Computed values

HSE06 ΔSCF predicts that an O atom (bonded to 3 Al at 1.79 to 1.85 Å; 2.6 Å from the defect's centre; 1.1 Å into the amorphous Al2O3 from the interface at the N face (000-1) of GaN) at an N vacancy (charge +1; 0.9 Å into the GaN from the interface at the N face (000-1) of GaN) in a stack of Al2O3 on (0001)-oriented GaN (remark: atoms' shifts narrowly missed their lab check; one small model of the interface; the glass has partly ordered) has an O 1s chemical shift from the average binding energy in the bulk-like region of the amorphous Al2O3 in the absence of the defect of 1.09 eV.

LAK ΔSCF on r2SCAN geometries predicts that an O atom (neighbours Ga at 1.85 Å (which has 4 O), Ga at 1.86 Å (4 O), Zn at 1.95 Å (4 O); 3.64 Å from the defect) at an O vacancy holding two H (charge 0; as two H on metals; the missing O was bonded to 1 Ga and 3 Zn; nearest metals Ga at 1.6 Å, Zn at 2.1 Å, Zn at 2.2 Å, Zn at 2.7 Å and Zn at 3.4 Å) in amorphous mixed oxide of indium, gallium and zinc in the atomic proportions 1:3:6 (remark: not checked against measurements; a learned potential made the glass) has an O 1s BE shift vs. mean O BE of the defect-free film of 0.39 eV.

PBEsol ΔSCF on HSE06 geometries predicts that an O atom (bonded to 3 Hf at 1.92 to 2.13 Å; 3.9 Å from the defect's centre; 3.2 Å into the amorphous HfO2 from the other interface) at an O vacancy (charge +2; 5.5 Å into the amorphous HfO2 from the interface) in a stack of a-HfO2/a-SiO2 stack (remark: atoms' shifts narrowly missed their lab check; one small model of the interface) has an O 1s chemical shift from the average binding energy in the bulk-like region of the amorphous HfO2 in the absence of the defect of 0.32 eV, an initial-state part of ΔEB(O 1s) w.r.t. the mean EB of interior sites in amorphous HfO2 with the defect absent of 0.25 eV and an O 1s CLS, screening part (ref. mean line inside defect-free a-HfO2) of 0.07 eV.

r2SCAN ΔSCF predicts that an O atom (neighbours Ga at 1.86 Å (which has 5 O), Ga at 1.89 Å (3 O), In at 2.11 Å (5 O); 2.44 Å from the defect) at an O vacancy (charge 0; the missing O was bonded to 3 Ga; nearest metals Ga at 1.4 Å, Ga at 1.6 Å, Ga at 2.8 Å, Ga at 3.2 Å and Ga at 3.4 Å) in In-Ga-O in the amorphous phase (In:Ga at. ratio 1:5) (remark: not checked against measurements; a learned potential made the glass) has an O 1s BE shift vs. mean O BE of the defect-free film of -0.16 eV.

HSE06 ΔSCF on r2SCAN+rVV10 geometries predicts that an O atom (in C5H8O2; bonded to H and C; donating an H bond to O) of reacted acetylacetone (enol) (turned into C6H11O2 (with CH3 from the slab, on Si)) on amorphous SiO2 with 2.1 OSiMe3 and 2.1 OH per nm² (coverage 0.69 per nm²) (remark: not checked against measurements; one small patch, and a learned potential made the glass; the surface is metastable, as it has a lower form; other products may be lower) has an O 1s core-level shift (CLS) vs. O bonded to H and C in gas-phase Hacac of -0.94 eV.

HSE06 ΔSCF on r2SCAN+rVV10 geometries gives an O atom (in HO2; bonded to H and O, and to Zn of the surface; donating an H bond to O) of the adsorbed product of the step OH* + H2O2 → OOH* + H2O on hydroxylated (0001) slab of wurtzite ZnO (bridging OH: 5.6 nm⁻²) (coverage 0.92 per nm²) (remark: not checked against measurements; the slab has an unscreened polarization field; the product may have lower forms; less sure, as electrons probably drifted into a level that the hole pulls down) an O 1s core-level shift with respect to O bound to H and another O in gaseous H2O2 of -5.18 eV.

HSE06 ΔSCF on r2SCAN geometries predicts that Al on La's site next to interstitial H in hexagonal La2O3 (space group P-3m1) (charge -1, atom: O with 1 Al at 1.79 Å and 3 La at 2.54 to 2.65 Å, 1.8 Å from the defect) (remark: such values missed their lab check) has an O 1s binding energy shift with respect to the corresponding site in the pristine bulk of 0.38 eV and an O 1s core-level binding energy shift relative to the average over O sites in the perfect crystal of 0.51 eV.

r2SCAN ΔSCF on HSE06 geometries predicts that an O atom (bonded to 1 Al at 1.82 Å and 2 Zr at 2.09 to 2.11 Å; 2.4 Å from the defect's centre; at the interface) at an O vacancy (charge +1; spin moment 1 μB; 1.8 Å into the amorphous ZrO2 from the interface) in a stack of amorphous ZrO2 on amorphous Al2O3 (remark: atoms' shifts narrowly missed their lab check; one small model of the interface; the mean of any spin-split line) has an O 1s chemical shift from the average binding energy in the bulk-like region of the amorphous ZrO2 in the absence of the defect of 0.75 eV.

r2SCAN ΔSCF on HSE06 geometries predicts that an added O atom (bonded to 3 Ga at 1.95 to 2.00 Å; 0.3 Å into the amorphous SiO2 from the interface at the Ga face (0001) of GaN) at a Ga dangling bond (backed by three N) with added O (charge -1; 0.2 Å into the GaN from the interface at the Ga face (0001) of GaN) in a stack of SiO2/GaN system (polar GaN orientations) (remark: atoms' shifts narrowly missed their lab check; one small model of the interface) has an O 1s chemical shift from the average binding energy in the bulk-like region of the amorphous SiO2 in the absence of the defect of -2.69 eV.

HSE06 ΔSCF on r2SCAN geometries gives the In–Li complex (In_Hf–Li_i) in monoclinic hafnium oxide (charge 0, atom: O with 2 Hf at 2.04 to 2.12 Å, 1 Li at 2.09 Å and 1 In at 2.17 Å, 2.1 Å from the defect) (remark: such values missed their lab check) an O 1s binding energy shift with respect to the corresponding site in the pristine bulk of -0.18 eV and an O 1s core-level binding energy shift relative to the average over O sites in the perfect crystal of -0.44 eV.

r2SCAN ΔSCF gives an O atom (neighbours Zn at 1.90 Å (which has 4 O), In at 2.08 Å (5 O), In at 2.10 Å (6 O)) in amorphous mixed oxide of indium, gallium and zinc in the atomic proportions 3:2:1 (defect-free, quenched sample 6) (remark: not checked against measurements; a learned potential made the glass) an O 1s BE shift vs. mean O BE of the defect-free film of -0.89 eV.

PBEsol ΔSCF on r2SCAN+rVV10 geometries gives an O atom (bonded to H and C; donating an H bond to N) of intact adsorbed hexafluoroacetylacetone (enol) on bare GaN (10-10) substrate (coverage 1.01 per nm²) (remark: not checked against measurements; at best metastable, as a reacted form is lower) an O 1s core-level shift (CLS) vs. O bonded to H and C in gas-phase Hhfac of -3.82 eV.

PBEsol ΔSCF on HSE06 geometries gives an O atom (bonded to 1 B at 1.36 Å and 1 Si at 1.62 Å with an angle of 130°; bonded to the added B; 5.2 Å into the amorphous SiO2 from the interface) at a Si dangling bond (backed by three O) with B in place of the Si (charge 0; 4.1 Å into the amorphous SiO2 from the interface) in a stack of SiO2 on Si(110) (remark: atoms' shifts narrowly missed their lab check; one small model of the interface) a ΔEB(O 1s) relative to the same atom in the defect-free system of 0.30 eV, an initial-state contribution to the O 1s core-level shift relative to the same atom without the defect of 0.17 eV and an O 1s chemical shift due to final-state effects, relative to the same atom in the defect-free system of 0.13 eV.

PBEsol ΔSCF on r2SCAN geometries predicts that a vacancy of O next to a vacancy of O in rhombohedral LaAlO3 (space group R-3c) (charge 0, atom: O with 2 Al at 1.89 to 1.92 Å and 4 La at 2.57 to 2.79 Å, 2.7 Å from the defect) (remark: such values missed their lab check) has an O 1s core-level binding energy shift from the defect-free crystal of 0.04 eV.

HSE06 ΔSCF predicts that an O atom (bonded to 3 Al at 1.76 to 2.08 Å; 2.8 Å from the defect's centre; 5.1 Å into the amorphous Al2O3 from the interface at the Ga face (0001) of Al0.25Ga0.75N) at an O vacancy (charge 0; 3.6 Å into the amorphous Al2O3 from the interface at the Ga face (0001) of Al0.25Ga0.75N) in a stack of Al2O3 on (0001)-oriented Al0.25Ga0.75N (remark: atoms' shifts narrowly missed their lab check; one small model of the interface; the glass has partly ordered) has a ΔEB(O 1s) relative to the same atom in the defect-free system of -0.40 eV.

r2SCAN ΔSCF gives an O atom (of a hydroxyl; neighbours Zn at 2.06 Å (which has 4 O), In at 2.08 Å (5 O), Zn at 2.14 Å (5 O); H at 1.037 Å; 1.04 Å from the defect) at interstitial H (charge +1; as a hydroxyl; nearest metals In at 2.4 Å, Zn at 2.4 Å, Zn at 2.5 Å, Zn at 2.6 Å and Zn at 2.7 Å) in amorphous mixed oxide of indium, gallium and zinc in the atomic proportions 2:1:3 (remark: a learned potential made the glass; without the cell's charged background, about 0.2 eV higher per unit of positive charge) an O 1s BE shift vs. mean O BE of the defect-free film of 1.05 eV.

PBEsol ΔSCF on HSE06 geometries gives an O atom (bonded to 2 Al at 1.75 to 1.77 Å and 1 Ga at 2.17 Å; 4.9 Å from the defect's centre; 1.8 Å into the amorphous Al2O3 from the interface) at an O vacancy (charge 0; 2.8 Å into the amorphous In3GaZn2O8 from the interface) in a stack of a-Al2O3/a-In3GaZn2O8 stack (remark: atoms' shifts narrowly missed their lab check; one small model of the interface; includes a wider rearrangement of the stack) an O 1s chemical shift from the average binding energy in the bulk-like region of the amorphous Al2O3 in the absence of the defect of -0.14 eV, an initial-state part of ΔEB(O 1s) w.r.t. the mean EB of interior sites in amorphous Al2O3 with the defect absent of 0.29 eV and an O 1s CLS, screening part (ref. mean line inside defect-free a-Al2O3) of -0.43 eV.

HSE06 ΔSCF predicts that an O atom (bonded to 2 Ga at 1.87 to 1.89 Å and 1 Ti at 2.12 Å; bonded to the added Ti; 4.1 Å into the amorphous InGa3Zn2O8 from the interface) at Ti on Ga's site with added H (charge +2; 2.7 Å into the amorphous InGa3Zn2O8 from the interface) in a stack of a-HfO2/a-InGa3Zn2O8 stack (remark: atoms' shifts narrowly missed their lab check; one small model of the interface; includes a wider rearrangement of the stack) has an O 1s chemical shift from the average binding energy in the bulk-like region of the amorphous InGa3Zn2O8 in the absence of the defect of -0.16 eV.

PBEsol ΔSCF on r2SCAN geometries gives an O atom (bonded to 1 Si at 1.68 Å, 2 Hf at 2.18 to 2.26 Å and 1 Ti at 2.34 Å; bonded to the added Si; 2.3 Å into the monoclinic HfO2(010) from the electrode's outer plane) at Si on Hf's site (3.1 Å into the monoclinic HfO2(010) from the electrode's outer plane) in a stack of TiN(001)/m-HfO2(010)/TiN(001) stack (remark: atoms' shifts narrowly missed their lab check; one small model of the interface; the stack has a lower, rebuilt form; includes a wider rearrangement of the stack; the shift's zero is unsure by a few tenths of an eV) an O 1s XPS chemical shift relative to the average binding energy 3–5.5 Å from the metal electrode in defect-free monoclinic HfO2(010) of 1.38 eV, an O 1s ΔBE, initial-state part (ref. mean line 3–5.5 Å from the metal in defect-free m-HfO2(010)) of 1.06 eV and a final-state part of the O 1s CLS vs. the mean line in pristine m-HfO2(010) at 3–5.5 Å from the metal of 0.32 eV.

r2SCAN ΔSCF gives a hydroxyl's O at interstitial H (charge +1) in amorphous In-Ga oxide (In:Ga = 2:1) (remark: a learned potential made the glass; without the cell's charged background, about 0.2 eV higher per unit of positive charge; some sites include a lasting rearrangement of the glass) an avg. ΔBE(O 1s) (33 sites, vs. mean O BE of the defect-free film) of 1.44 eV, an O 1s core-level binding energy shift relative to the O average in the defect-free film (minimum over 33 sites) of 0.82 eV, a highest O 1s core-level shift among 33 sites, relative to the mean O 1s binding energy of the defect-free film of 2.08 eV, a mean O 1s core-level binding-energy shift over the 7 sites bonded to 2 In (relative to the O mean in the defect-free film) of 1.18 eV, an O 1s core-level binding energy shift relative to the O average in the defect-free film, averaged over the 4 sites bonded to 2 In and 1 Ga of 1.69 eV and a mean O 1s core-level binding-energy shift over the 11 sites bonded to 3 In (relative to the O mean in the defect-free film) of 1.40 eV.

HSE06 ΔSCF on r2SCAN geometries gives an O atom (of a hydroxyl; neighbours Zn at 1.97 Å (which has 4 O), Zn at 2.00 Å (4 O), Zn at 2.05 Å (4 O); H at 1.017 Å; 1.02 Å from the defect) at two interstitial H from a split H2 (charge 0; as one H on metal and a hydroxyl; the metals nearest to either H are Zn at 1.6 Å, Zn at 2.3 Å, Zn at 2.4 Å, Zn at 2.4 Å and Zn at 2.6 Å) in In-Zn-O in the amorphous phase (In:Zn at. ratio 1:3) (remark: a learned potential made the glass) an O 1s BE shift vs. mean O BE of the defect-free film of 2.10 eV.

LAK ΔSCF on r2SCAN geometries predicts that an O atom (neighbours Ga at 1.84 Å (which has 4 O), Ga at 1.85 Å (4 O), Ga at 2.10 Å (4 O); 2.41 Å from the defect) at interstitial H (charge -1; as H on metal; nearest metals Ga at 1.6 Å, Zn at 1.8 Å, Ga at 2.9 Å, Ga at 3.2 Å and Zn at 3.2 Å) in Ga-Zn-O in the amorphous phase (Ga:Zn at. ratio 2:1) (remark: not checked against measurements; a learned potential made the glass; usually not the lowest form at this charge; without the cell's charged background, about 0.2 eV higher per unit of positive charge) has an O 1s BE shift vs. mean O BE of the defect-free film of -0.24 eV.

PBEsol ΔSCF on r2SCAN+rVV10 geometries gives an O atom (in CO; bonded to C, and to 2 Ta of the surface) of the adsorbed product of the step Mo(CO)6 → Mo(CO)5* + CO* on bare Ta(110) (coverage 0.81 per nm²) (remark: not checked against measurements; the product may have lower forms) an O 1s XPS chemical shift (work function of the adsorbate-free surface added) from O bound to C in gas-phase molybdenum hexacarbonyl of -3.06 eV.

PBEsol ΔSCF on r2SCAN geometries gives an added O atom (bonded to 1 Al at 1.70 Å and 1 Ti at 1.75 Å with an angle of 119°; 1.7 Å into the amorphous Al2O3 from the electrode's outer plane) at interstitial O (1.7 Å into the amorphous Al2O3 from the electrode's outer plane) in a stack of TiN(001)/a-Al2O3/TiN(001) (+5.2 O/nm²) (remark: atoms' shifts narrowly missed their lab check; one small model of the interface; the stack has a lower, rebuilt form; includes a wider rearrangement of the stack; atoms move off their sites; the shift's zero is unsure by a few tenths of an eV) a ΔEB(O 1s) relative to the mean EB 3 to 5.5 Å from the metal in amorphous Al2O3 without the defect of -1.07 eV, an initial-state component of the O 1s CLS vs. the mean line in defect-free a-Al2O3 at 3–5.5 Å from the metal of 0.04 eV and a core-hole screening contribution to the O 1s binding energy shift, referenced to the average over sites 3–5.5 Å from the metal in defect-free a-Al2O3 of -1.11 eV.

r2SCAN ΔSCF gives an O atom (neighbours Ga at 1.85 Å (which has 4 O), Zn at 1.94 Å (4 O), In at 2.14 Å (6 O)) in amorphous mixed oxide of indium, gallium and zinc in the atomic proportions 5:1:6 (defect-free, quenched sample 7) (remark: not checked against measurements; a learned potential made the glass) an O 1s BE shift vs. mean O BE of the defect-free film of 0.12 eV.

LAK ΔSCF on r2SCAN geometries gives an O atom (of a hydroxyl; neighbours Ga at 1.98 Å (which has 5 O), Zn at 2.08 Å (5 O), Zn at 2.25 Å (5 O); H at 0.983 Å; 0.98 Å from the defect) at interstitial H (charge +1; as a hydroxyl; nearest metals Zn at 2.5 Å, Ga at 2.5 Å, Zn at 2.5 Å, Zn at 2.6 Å and Ga at 2.8 Å) in amorphous Ga-Zn oxide (Ga:Zn = 1:1) (remark: a learned potential made the glass; includes a lasting rearrangement of the glass; without the cell's charged background, about 0.2 eV higher per unit of positive charge) an O 1s BE shift vs. mean O BE of the defect-free film of 1.54 eV.

HSE06 ΔSCF on r2SCAN geometries gives an O atom (neighbours In at 2.19 Å (which has 6 O), In at 2.20 Å (6 O), In at 2.24 Å (6 O), In at 2.36 Å (6 O), In at 2.46 Å (6 O)) in amorphous mixed oxide of indium, gallium and zinc in the atomic proportions 4:1:1 (defect-free, quenched sample 6) (remark: not checked against measurements; a learned potential made the glass) an O 1s BE shift vs. mean O BE of the defect-free film of -0.01 eV.

r2SCAN ΔSCF on HSE06 geometries predicts that an O atom (bonded to 1 H at 0.98 Å, 1 Si at 1.82 Å and 1 Hf at 2.20 Å; bonded to the added H; 0.6 Å into the amorphous SiO2 from the interface) at an O vacancy with added H (charge +3; 1.4 Å into the amorphous SiO2 from the interface) in a stack of o-phase Hf0.5Zr0.5O2(100) on an amorphous SiO2 layer (remark: atoms' shifts narrowly missed their lab check; one small model of the interface; the alloy is an ordered stand-in; includes a wider rearrangement of the stack; atoms move off their sites; the passivant doesn't stay bonded at the defect) has a ΔEB(O 1s) relative to the same atom in the defect-free system of 2.12 eV.

r2SCAN ΔSCF gives a hydroxyl's O at interstitial H (charge +1) in In-Zn-O in the amorphous phase (In:Zn at. ratio 1:1) (remark: a learned potential made the glass; without the cell's charged background, about 0.2 eV higher per unit of positive charge; some sites aren't minima in HSE06; some sites include a lasting rearrangement of the glass) an avg. ΔBE(O 1s) (28 sites, vs. mean O BE of the defect-free film) of 1.51 eV, an O 1s core-level binding energy shift relative to the O average in the defect-free film (minimum over 28 sites) of 0.65 eV, a highest O 1s core-level shift among 28 sites, relative to the mean O 1s binding energy of the defect-free film of 2.15 eV, an O 1s core-level binding energy shift relative to the O average in the defect-free film, averaged over the 9 sites bonded to 2 In and 1 Zn of 1.34 eV, a mean O 1s core-level binding-energy shift over the 8 sites bonded to 3 In (relative to the O mean in the defect-free film) of 1.54 eV and an O 1s core-level binding energy shift relative to the O average in the defect-free film, averaged over the 6 sites bonded to 1 In and 2 Zn of 1.80 eV.

PBEsol ΔSCF on HSE06 geometries predicts that an O atom (bonded to 1 Si at 1.69 Å and 2 Hf at 1.99 to 2.32 Å; 2.0 Å from the defect's centre; 0.3 Å into the amorphous SiO2 from the SiO2/HfO2 interface nearest the channel's upper face) at an O vacancy (charge 0; 0.5 Å into the amorphous SiO2 from the SiO2/HfO2 interface nearest the channel's upper face) in a stack of HfO2/SiO2 on a (001)-oriented silicon substrate (remark: atoms' shifts narrowly missed their lab check; one small model of the interface; a final state kept from drawing electrons into an empty level) has an O 1s XPS peak shift on the binding-energy scale, measured from the mean position inside the defect-free amorphous SiO2 covering the top of the channel of 0.22 eV, an O 1s shift, initial-state part, relative to the mean line inside the defect-free amorphous SiO2 on the upper face of the channel of 1.00 eV and a final-state (screening) part of the O 1s shift relative to the mean line inside the amorphous SiO2 on the channel's upper face without the defect of -0.78 eV.

LAK ΔSCF on r2SCAN geometries predicts that an O atom (neighbours Zn at 1.91 Å (which has 4 O), Zn at 1.92 Å (4 O), Zn at 1.92 Å (4 O), Zn at 2.10 Å (4 O); 2.66 Å from the defect) at an O vacancy with one H 2.9 Å away (charge -1; as H on metal; the missing O was bonded to 4 Zn; the metals nearest to the vacant site are Zn at 1.5 Å, Zn at 1.6 Å, Zn at 1.8 Å, Zn at 2.3 Å and Zn at 3.2 Å) in In-Zn-O in the amorphous phase (In:Zn at. ratio 1:2) (remark: not checked against measurements; a learned potential made the glass; it may ionize in a larger cell; metals trap two of the electrons, and in HSE06 such forms are almost never as stable as charge +1; without the cell's charged background, about 0.2 eV higher per unit of positive charge) has an O 1s BE shift vs. mean O BE of the defect-free film of -0.33 eV.

HSE06 ΔSCF on r2SCAN+rVV10 geometries predicts that an O atom (in F2HOTi; bonded to H and Ti, and to Ti of the surface; donating an H bond to O) of the adsorbed product of the step O-TiF3* + H2O → O-TiF2(OH)* + HF (earlier: TiF4 binds at O-H and loses F as HF) on hydroxylated anatase TiO2 (001) facet with 4.7 singly coordinated OH groups per nm² (coverage 0.78 per nm²) (remark: not checked against measurements; the real surface's full reconstruction is left out; the product may have lower forms) has an EB(O 1s) − EB(O 1s of O bonded to 2 H in gas-phase H2O) of -3.09 eV.